At the r²SCAN level, In_{Al} in Heusler TiCo2Al in #225 (1 in 8) shows a substitution energy E_sub of 1.6 eV. According to r²SCAN, Li_{Pt} in a sheet of PtTeSe4 (25% Li) has a WF of 5.5 eV. At the HSE06 level, Cs2Rb2HgBi2 in R-3m shows a cell length a of 11.24 Å, a unit-cell parameter b of 6.491 Å, a lattice constant c of 11.40 Å, a theoretical density of 4.462 g/cm^3, an average nearest-neighbor distance of 3.424 Å and a mean bond length at the Hg site for 2-fold coordination of 2.753 Å. According to TM, a (11-20)-oriented surface of magnesium scandium gold silicide (MgScAu2Si2) in #187 (6.3 Å film) has a WF of 4.3 eV. According to r²SCAN, a neutral Pt vacancy in Ti3Pt2PdZn2Al in Amm2 (27-atom cell) has a DOS near E_F (about ±0.4 eV) of 0.716 states/eV per atom. According to HSE06, the (100) surface of NiAgCu2 in I4/mmm (5.6 Å film) (remark: doubtful) has a DOS near E_F (about ±0.2 eV) of 0.257 states/eV per atom. According to HSE06, Mn4Co8Al2SnSi in #12 has a DOS near E_F (about ±0.4 eV) of 0.393 states/eV per atom, a spin polarization near the Fermi level of -32.56 % and a largest local magnetic moment (spin contribution) of 3.866 Bohr magnetons. According to optB88-vdW, Cs2NaLiGe2F12 in #5 (remark: doubtful: it includes the strain energy of another functional's geometry) has an excess enthalpy over a mechanical mixture of P312 CsLiGeF6 and P312 CsNaGeF6 of 2.163 meV atom⁻¹.